Calculated properties

cubic Li2PtGa (space group F-43m, #216) by DFT (PBEsol) (remark: without LO-TO splitting) → highest optical phonon frequency at Γ 433 cm-1
rhombohedral Mg2Ni3B (space group R-3m, #166) by DFT (PBE) → average volume per atom 11.8 Å3/atom